| compound | space group | case | theory | remark | result |
|---|---|---|---|---|---|
| Ge1 Y1 Zr1 | P4/nmm | - | r2SCAN+SOC | doubtful: it includes the strain energy of another functional's geometry | heat of formation -0.83 eV per atom |
| Nb14 Sn1 V1 | P4/mmm | neutral v_{Nb} (site 2 of 5), 32-atom simulation cell | r²SCAN | - | average DOS within approximately ±0.4 eV of the Fermi level 1.044 states/eV per atom |
| Br1 H1 In1(001) | C2/m | thickness t = 13.4 Å | rev-vdW-DF2 | - | E_vac − E_VBM 5.30 eV |
| Ba2Cu2CoO2S2 | I4/mmm | neutral Cu vacancy, 36-atom cell | PBEsol | - | average DOS within approximately ±0.4 eV of the Fermi level 0.529 states/eV per atom; total magnetic moment per cell 8.862 Bohr magnetons; max. atomic spin moment m_s 1.850 Bohr magnetons |